First-principles data

IrRhZnGa (F4̄3m, no. 216), biaxially strained by +3% in the (110) plane, cell otherwise fixed by DFT-PBEsol => lowest optical phonon at the zone centre (negative if imaginary) 131.0 cm⁻¹
PdNiO₂ (R3̄m, no. 166) by hybrid DFT (HSE06) => lowest optical phonon at the zone centre (negative if imaginary) -295.7 cm⁻¹
CaC2-type YC₂, under uniaxial strain of -2% in the [110] direction by HISS => lowest optical phonon at the zone centre (negative if imaginary) 326.5 cm⁻¹
zincblende BeS (F4̄3m, no. 216), biaxially strained by +2% in the (110) plane, cell otherwise fixed by DFT-PBEsol => lowest optical phonon at the zone centre (negative if imaginary) 537.2 cm⁻¹
AgHI₂ (I4/mcm, no. 140), lattice parameters set to KHI₂ values by DFT-PBEsol => lowest optical phonon at the zone centre (negative if imaginary) -75.88 cm⁻¹
PtTe2 (P-3m1), +1% uniaxial strain along [11-20], other dimensions held by DFT (LDA) => lowest optical phonon at the zone centre (negative if imaginary) 99.76 cm⁻¹
ZrCo₂P₂ (P3̄m1, no. 164) by WC => lowest optical phonon at the zone centre (negative if imaginary) 174.9 cm⁻¹
α-SnS, -3% equibiaxial strain in (001) by DFT (r2SCAN) => lowest optical phonon at the zone centre (negative if imaginary) 41.97 cm⁻¹
ZrIrP (F-43m) by DFT (LDA) => lowest optical phonon at the zone centre (negative if imaginary) 211.6 cm⁻¹
Mg₂Pt (C2/c, no. 15) by hybrid DFT (HSE06) => lowest optical phonon at the zone centre (negative if imaginary) 70.99 cm⁻¹
CrB-type SrSi (Cmcm, no. 63) by DFT (r2SCAN) => lowest optical phonon at the zone centre (negative if imaginary) 111.0 cm⁻¹
Al2B2P3As (P3m1), +1.5% shear strain between [0001] and [11-20] by DFT (r2SCAN) => lowest optical phonon at the zone centre (negative if imaginary) 69.68 cm⁻¹